Computed values

## W in Cu
DFT-r2SCAN results
stacking-fault formation energy per unit area in the pure metal: 51.1 mJ/m²
volume change per solute atom: 5.81 Å³

## Bi in Cu
DFT-r2SCAN results
stacking-fault formation energy per unit area in the pure metal: 51.1 mJ/m²
volume change per solute atom: 16.3 Å³